Calculated properties

Formula & Case & Functional & Remark & Thermodynamic threshold (T = 0 K) [eV] \\
\hline
electron-impact dissociative attachment of VBr2 gas forming VBr and Br⁻ & - & ωB97M-V//ωB97X-D3(BJ) & not checked against measurements & 0.75 \\
the gas-phase ion-pair formation e⁻ + HfMeF2 → HfMeF⁺ + F⁻ + e⁻ & - & CCSD(T)//ωB97X-D3(BJ) & not checked against measurements & 10.47 \\
the gas-phase dissociative ionization e⁻ + AcOEt → CH3CH2OCO + CH3⁺ + 2 e⁻ & parent molecule: ethyl acetate & PBE0-D3(BJ)//ωB97X-D3(BJ) & - & 13.91 \\
the gas-phase dissociative ionization e⁻ + Ti(SiH3)(OMe)3 → Ti(SiH3)(OMe)2 + OCH3⁺ (rearranged) + 2 e⁻ & - & PBE0-D3(BJ)//ωB97X-D3(BJ) & not checked against measurements & 11.56 \\